First-principles data

[RPBE//rev-vdW-DF2] dissociation of adsorbed N(CH₃)₃ into adsorbed CH₃N(CH₂)CH₃ and H on Ir(111) (remark: not checked against measurements): ΔE of reaction with adsorbates at infinite separation = -0.16 eV
[optB88-vdW//r2SCAN+rVV10] clean (100) surface of TiN, reaction Ru(EtCp)2 → C14H17Ru* + H* (by C-H scission, on the surface's metal atoms; Ru(EtCp)2 = bis(ethylcyclopentadienyl)ruthenium) at a full inhibitor layer of 1,3-dimethylimidazol-2-ylidene (bound by IMe → C5H7N2* + ½ H2; 3.4 per nm²), less one molecule per cell,, slab cell with a surface area of 1.78 nm² (remark: not checked against measurements; other bonds change too): energy change of reaction from isolated reactants to adsorbed products = 0.02 eV